When Cs3CuC4 (space group R-3m, no. 166) is calculated with r2SCAN meta-GGA, the V/N is 30.3 A^3/atom.